At the r2SCAN meta-GGA level, an O atom (neighbours Ga at 1.85 Å (which has 5 O), Zn at 2.06 Å (5 O), In at 2.11 Å (4 O), In at 2.20 Å (6 O); 3.53 Å from the defect) at an O vacancy holding one H (charge 0; as H on metal; the missing O was bonded to 3 In; nearest metals In at 2.0 Å, In at 2.1 Å, In at 2.1 Å, Ga at 3.5 Å and In at 3.8 Å) in amorphous InGaZnO_x (In/Ga/Zn molar ratio 3/1/1) (remark: a learned potential made the glass; it may ionize in a larger cell; this form is never the stable one in HSE06) shows a spin-up minus spin-down s-electron count in the atomic PAW sphere of 0.011 electrons and a p component of the local spin magnetization in the PAW sphere of 0.071 electrons.
At the HSE06 ΔSCF on r²SCAN+rVV10 geometries level, a Si atom (in SiH3; bonded to 3 H, and to S of the surface) of the adsorbed product of the step S-H* + SiH3(NiPr2) → S-SiH3* + HNiPr2 on cubic (zinc-blende) ZnS(110) with a 1:1 H2S:top-layer Zn ratio, one third of the H2S split to SH + H (coverage 0.82 per nm²) (remark: its lab check passed, but had no case like this; the surface is metastable, as it has a lower form; the product may have lower forms) shows a binding energy E_b of the silicon 2p3/2 level with respect to the vacuum level of the surface without adsorbates (calibrated to one measured line) of 105.49 eV.
At the r²SCAN+rVV10 level, a parallel-plate capacitor of wurtzite-type Al0.67Sc0.33N(0001) with both Pt(111) plates grounded (8 cation planes thick, ordered alloy with zigzag chains of the rarer cation, fcc Pt strained to fit the film, abrupt single-domain model, polarized from bottom to top, with one N vacancy in the outermost layer at the bottom interface, one per 55 Å², neutral cell) (remark: not checked against measurements) shows a shortest vacancy–Sc distance after geometry optimization of 2.20 Å, a shortest vacancy–Pt distance after geometry optimization of 1.39 Å, a shortest vacancy–N distance after geometry optimization of 2.84 Å and a shortest vacancy–Al distance after geometry optimization of 1.84 Å.
At the ωB97M-V//ωB97X-D3(BJ) level, the gas-phase dissociative ionization e⁻ + GeCl2(NMe2)2 → GeCl2(NMe2) + NMe2⁺ (rearranged) + 2 e⁻ (remark: not checked against measurements) shows a thermochemical onset at 0 K of 8.75 eV.
At the HSE06 hybrid DFT level, a P substitutional on O (P(O)) in zircon-type HfSiO4 (remark: not checked against measurements) shows a most positive stable charge state of 7 e.
At the r²SCAN ΔSCF level, an O atom (neighbours Ga at 1.88 Å (which has 4 O), Ga at 1.93 Å (4 O), In at 2.15 Å (5 O); 2.35 Å from the defect) at interstitial H (charge -1; as H on metal; nearest metals Ga at 1.6 Å, Ga at 1.8 Å, Ga at 2.9 Å, Ga at 3.1 Å and In at 3.2 Å) in amorphous In-Ga oxide (In:Ga = 1:2) (remark: not checked against measurements; a learned potential made the glass; usually not the lowest form at this charge; includes a lasting rearrangement of the glass; without the cell's charged background, about 0.2 eV higher per unit of positive charge) shows an oxygen 1s core-level binding energy minus its mean value in the film without defects of -0.30 eV.
According to ωB97M-V/C-PCM//B3LYP-D4, Ge-O bond breaking by HF(aq) in SiGe modeled as a GeH(SiH3)2-OH cluster (3 further explicit waters, etchant at 1 mol/L, associative path) (remark: this method missed its lab check; no saddle was found, so a constrained structure stands in for it) has a Gibbs free energy of TS2 (Ge–O bond cleavage) relative to the separated reactants at 25 °C of 17.6 kJ mol⁻¹.
At the HSE06 on r²SCAN geometries level, an In atom (bonded to 5 O; 3.89 Å from the defect) at interstitial H (charge -1; as H on metal; nearest metals In at 1.8 Å, In at 2.7 Å, Zn at 2.9 Å, In at 2.9 Å and Zn at 3.5 Å) in a-InZnO (In:Zn = 1:1) (remark: such values missed their lab check, which had only other elements; a learned potential made the glass; the structure isn't a minimum in HSE06; usually not the lowest form at this charge) shows an indium-115 quadrupolar coupling C_Q of -199 MHz.
According to HSE06 ΔSCF on r²SCAN+rVV10 geometries, a C atom (in C6H18HfN3; bonded to 3 H and N; one of 6 alike) of the adsorbed product of the step O-H* + Hf(NMe2)4 → O-Hf(NMe2)3* + HNMe2 on hydroxylated ZnO(10-10) surface of wurtzite with 3.0 terminal OH, 3.0 bridging OH and 3.0 H2O molecules per nm² (coverage 0.75 per nm²) (remark: not checked against measurements; the product may have lower forms) has a core-level C 1s binding-energy shift relative to C bonded to 3 H and N in gaseous Hf(NMe2)4, a mean over 8 such atoms of -0.94 eV.
According to r2SCAN meta-GGA, the Si–Ge complex (Si(Y)–Ge(Y)) in cubic Y2O3 (Ia-3) (charge +2, C1 symmetry) has a ⟨d(Si–O)⟩ over 4 O neighbors of the defect Si of 1.684 Å and a total magnetic moment (spin contribution) of 0 Bohr magnetons.
According to r²SCAN on HSE06 geometries, B on Ga's site next to Fe on Ga's site in wurtzite GaN (P63mc) (charge +1, spin 3, about C1 symmetry, nucleus: Ga with 4 N at 1.93 to 1.95 Å, 3.16 Å from the atom with the most spin) (remark: a state with opposed spins is lower; not HSE06's ground state; the isotropic part lacks core polarization; in a test radical the isotropic part was over 25% off the all-electron value) has a Fermi contact term for ⁶⁹Ga of -10.5 MHz and an axial hyperfine coupling constant b of ⁶⁹Ga (with A∥ = a + 2b) of 0.95 MHz.
At the r2SCAN meta-GGA level, the vacancy–P complex (Vac(Si)–P(Si)) in 4H-SiC (on the hexagonal site of Si and the quasi-cubic site of Si, net spin 3 μB at charge 0 and 2 μB at charge -1, in a metastable form at charge -1) (remark: the spin is unsure; this method missed its lab check) shows an E(0/−) - E_VBM of 1.44 eV and an E_CBM - E(0/−) of 1.17 eV.
According to r2SCAN meta-GGA, Rh in solid solution in tantalum nitride TaN (P-62m) (rich limits set by the pure elements or spontaneous vacancies, ignoring other compounds) (remark: this method missed its lab check; may not be converged with the cell's size; this route is in doubt) has a Ta-rich equilibrium activation enthalpy of diffusion via V_Ta, with its most stable site as the zero of energy of 6.28 eV and an equilibrium activation energy for diffusion by the Ta vacancy mechanism, relative to its most stable site (N-rich limit) of 3.58 eV.
At the RPBE//rev-vdW-DF2 level, WOF4(ads) → WOF3(ads) + F(ads) on WSi2(112) (tetragonal, Si termination, H precoverage 7.2 nm⁻²) (1.24 nm² cell) (remark: the barrier may be too high, as the path starts above the reactants' lowest state; the layer rearranges into a higher form than its reference, and a lower one may exist; it binds differently on the clean surface; the clean surface's value is doubtful) shows a ΔE_TS relative to the clean surface (gas-phase reference for both) of 0.53 eV.
At the r²SCAN molecular dynamics level, the recoil ejection of GeF from the surface of clean Ge(100)-p(2×2) buckled-dimer surface after addition of 1.6 HF per nm² (kick along the outward normal to the group GeF as a whole, which has 3 Ge-Ge bonds to the surface and whose Ge lies 1.68 Å below the highest atom, 1.28 nm² cell at 0 K, one trajectory after a recoil of 6.676 eV) shows an attractive force drawing GeF back to the surface after 145.3 fs of 0.71 eV/Å, an attractive force drawing GeF back to the surface after 179.8 fs of 0.37 eV/Å and an attractive force drawing GeF back to the surface after 220.3 fs of 0.23 eV/Å.
According to r2SCAN meta-GGA, the W–La complex (W(Hf)–La(Hf)) in monoclinic HfO2 (P21/c) (in its lowest form at each charge) (remark: not checked against measurements) has an E(+/0) - E_VBM of 2.49 eV, a pressure coefficient of ε(+1/0) − E_V of 3 meV/GPa and a pressure dependence of the (+1/0) level depth below E_C, d(E_C − E_T)/dP of 2 meV/GPa.
At the RPBE on r²SCAN geometries level, vacancy-mediated migration of Mn in NbAl3 intermetallic (I4/mmm) (on Al's site, paired with a vacancy of Al) (remark: not checked against measurements; activation energies built on it missed their lab check) shows a migration energy in the (001) plane of 1.14 eV, an upper bound on the migration barrier for three-dimensional diffusion of 1.35 eV and a highest saddle-point energy for solute jumps, relative to the most stable solute–vacancy pair of 1.14 eV.
According to ωB97M-V//ωB97X-D3(BJ), the gas-phase protolysis Cu(hfac)(cod) + CH3OH → Cu(CH3O)(cod) + Hhfac (Hhfac: hexafluoroacetylacetone (enol), cod: 1,5-cyclooctadiene, hfac: hexafluoroacetylacetonate) (remark: this method missed its lab check on transition metals' reaction enthalpies) has a ΔH_rxn at 298 K of 149.4 kJ mol⁻¹, a Gibbs free energy of the products relative to the reactants at 100 °C and 1 bar of 138.0 kJ mol⁻¹, a Gibbs free energy of the products relative to the reactants at 200 °C and 1 bar of 134.7 kJ mol⁻¹, a Gibbs free energy of the products relative to the reactants at 300 °C and 1 bar of 131.3 kJ mol⁻¹ and a Gibbs free energy of the products relative to the reactants at 400 °C and 1 bar of 128.0 kJ mol⁻¹.
At the HSE06 hybrid DFT level, the Si–Hf complex (Si(Al)–Hf(Al)) in θ-Al2O3 (C2/m) (in its lowest form at each charge) (remark: not checked against measurements) shows a relaxation volume ΔV_rel of the -1 charge state, Fermi energy at the valence band edge of 13.9 Å³ and a relaxation volume in charge state -1 with the Fermi level at the conduction band minimum of 6.6 Å³.
At the HSE06 at r²SCAN's lattice level, C on As's site next to Se on As's site in zinc-blende GaAs (F-43m) (charge 0, Cs symmetry) shows an average C–Ga bond length (4 bonds of the defect C, 64-site supercell, single k-point) of 2.047 Å.
At the HISS level, a substitutional Se dopant (Se(C)) in C (Fd-3m) (net spin 0 μB at charge 0 and 1 μB at charge -1, in a metastable form at charge 0) shows a generalised configuration coordinate offset ΔQ between the 0 and -1 charge states of 0.82 amu^½ Å and a largest shift in atomic position between the relaxed 0 and -1 charge states of 0.11 Å.
At the TASK level, substitutional N on an O site with added F near the amorphous HfO2/amorphous In2O3 interface (0.6 Å into the amorphous In2O3 from interface 1) (remark: one site in one model; a metastable level in HSE06; the glass itself may hold the carrier; its depth differs with its charge; the same calculation in HSE06 missed its lab check) shows an ε(-1/-2) − E_VBM, a-In2O3 of 1.78 eV.
According to r2SCAN meta-GGA, Mn at the Σ11(113)[1-10] STGB in bcc Mo (substituting for Mo, 1.01 solute atoms per nm²) (remark: the functionals differ on the solute's moment) has a magnetic moment of the Mn solute of 2.44 Bohr magnetons.
According to PBE0-D3(BJ)//ωB97X-D3(BJ) (ωB97X-V for some structures), the reactant complex of the gas-phase ligand exchange MoO2(acac)2 + AlCl3 → MoO2(acac)Cl + Al(acac)Cl2 (singlet; acac: acetylacetonate) (remark: not checked against measurements) has a H_rel (298 K, separated reactants as zero) of -181.0 kJ mol⁻¹.
At the LAK on r²SCAN geometries level, an O atom (bonded to 4 In; 2.99 Å from the defect) at interstitial H (charge +1; as a hydroxyl; nearest metals Zn at 2.5 Å, Zn at 2.5 Å, Zn at 2.6 Å, In at 2.7 Å and In at 3.2 Å) in amorphous InGaZnO_x (In/Ga/Zn molar ratio 2/1/3) (remark: such values missed their lab check; a learned potential made the glass; includes a lasting rearrangement of the glass) shows a ¹⁷O NMR quadrupolar coupling parameter C_Q of 2.48 MHz.
At the r2SCAN meta-GGA level, tetragonal (P42/nmc) Hf0.5Zr0.5O2 with Ho on 18.8% of the cation sites and compensating vacancies on 4.69% of the O sites (stress-free, one quasi-random Hf13Zr13Ho6O61 cell) (remark: not checked against measurements; the tetragonal cell is distorted, and is tetragonal only on average; nearer to cubic than to tetragonal) shows a shortest pseudocubic lattice parameter of 5.139 Å, an intermediate-length cell edge in the pseudocubic setting of 5.149 Å and a longest pseudocubic lattice parameter of 5.150 Å.
According to r²SCAN with semicore states, an O atom (bonded to 3 In and 1 Ga at 1.95 to 2.39 Å) in a-InGaO (In:Ga = 2:1) (defect-free, quenched sample 4) (remark: such values missed their lab check; a learned potential made the glass) has a ¹⁷O NMR quadrupolar coupling parameter C_Q of 2.98 MHz.
At the PBEsol on r²SCAN geometries level, a Ca substitutional on Ru (Ca(Ru)) in RuTi intermetallic (Pm-3m) (rich limits set by the pure elements or spontaneous vacancies, ignoring other compounds) (remark: not checked against measurements; may not be converged with the cell's size) shows a solution energy of Ca under Ru-rich conditions, relative to bulk Ca of 4.53 eV and a solution energy of Ca under Ti-rich conditions, relative to bulk Ca of 3.02 eV.
According to r²SCAN+rVV10, a C atom (bonded to 3 H and C) of intact adsorbed RuCpEt(CO)2 on pristine TiN(100) (coverage 0.86 per nm²) has a shortest C-H bond distance of 1.09 Å, a largest bond length d(C–H) of 1.10 Å, a C–C bond length of 1.52 Å and a height z (z = 0 at the top heavy atom of the adsorbate-free surface) of 3.4 Å.
At the detailed balance with unit sticking on rev-vdW-DF2 level, the Al(N,N'-dimethylacetamidinate)(C2H5)2 fragment on Al/Ir-terminated IrAl(110) (Me-amd: N,N'-dimethylacetamidinate) (remark: this method missed its lab check on binding energies) shows a lg(k_des/s⁻¹) at T = 200 °C of -0.1.
According to r²SCAN+rVV10 with PBEsol's Born charges and ε∞, Ba-substituted Ruddlesden-Popper Sr4Ti3O10 (2 Ba on Sr sites per 2 f.u.) (lowest arrangement found, stress-free, space group Cm, the ideal Ruddlesden-Popper cell's axes a ≤ b, single domain at 0 K and fixed strain) (remark: this method missed its lab check; functionals disagree on whether it's polar; seems to include a switch that may be irreversible; the cell is polar, so this may be a frozen ferroelectric's response) has an effective k value along b over ±1 MV/cm of 173, an induced polarization ΔP_b at 1 MV/cm (E ∥ b, polarity with the weaker response) of 12.83 μC/cm², a stored energy density at 1 MV/cm along the b axis for the stiffer field polarity of 4.53 J/cm³, an electric-field-induced polarisation under 1 MV/cm in the more polarisable sense of the b axis of 17.70 μC/cm² and an energy stored per unit volume in a 1 MV/cm field along the softer of the ±b directions of 4.50 J/cm³.
According to r²SCAN+rVV10, a monolayer of NbOI2-type TaOClBr (Cl and Br on alternate bridges, with the metals paired across Cl) (in a form with no polar shift, on the polar form's lattice) (remark: not checked against measurements; it has no polar well) has a ΔE relative to the polar phase of 0.0 meV per 8-atom cell.